Calculated properties

We ran transition-state theory on RPBE//r²SCAN+rVV10 on the etch step (*Si)2(*SiH)SiH + HCl(g) → (*Si)(*SiH)SiHCl + *SiH (HCl breaking the Si-Si back bond; biaxially strained by +2%) on Si(100)-(2×1), with one H on each dimer atom (1.23 nm² cell) (remark: r2SCAN+rVV10 missed its lab check on barriers) and found that its log₁₀[r(1 Torr, 25 °C)/s⁻¹] for reaction from the gas phase (r per free site) is -24.3, its log₁₀[r(1 Torr, 250 °C)/s⁻¹] for reaction from the gas phase (r per free site) is -12.5 and its log₁₀[r(1 Torr, 600 °C)/s⁻¹] for reaction from the gas phase (r per free site) is -6.1.
We ran transition-state theory on r²SCAN+rVV10 on the etch step (*O)SiF3 + HF(g) → *OH + SiF4(g) (HF breaking the last Si-O back bond; once the site has reacted with 2 HF) on amorphous SiO2 with 4.1 OH per nm² (at a site where one Si atom starts bonded to F at 1.57, F at 1.57, F at 1.57, O at 1.59 Å, 1.45 nm² cell) (remark: this method missed its lab check on barriers; one patch of a glass that a learned potential made; one site of one small amorphous model; the surface is metastable, as it has a lower form) and found that its log10 of the rate of passing over the activation barrier in s⁻¹ per available site, gas reactant at 1 Torr, 250 °C is -3.0, its log10 of the rate of passing over the activation barrier in s⁻¹ per available site, gas reactant at 1 Torr, 600 °C is -0.9, its lg(k/s⁻¹) at 25 °C, reactant already adsorbed is -9.8, its lg(k/s⁻¹) at 250 °C, reactant already adsorbed is -0.3 and its lg(k/s⁻¹) at 600 °C, reactant already adsorbed is 4.8.